First-principles data

Crystal  System  Theory  Remark  Result
interstitial H in a-InGaZnO4 cooled at a rate of 3 K ps⁻¹  mean over O sites bonded to 3 Ga  r2SCAN  a learned potential made the glass; not checked against measurements  energy relative to the average O site (charge +1) 0.28 eV
oxygen vacancy in amorphous indium–gallium–zinc oxide (In:Ga:Zn atomic ratio 1:1:2)  mean over O sites bonded to 3 In + 1 Zn  r2SCAN  a learned potential made the glass; not checked against measurements  energy relative to the average O site (charge +2) -0.16 eV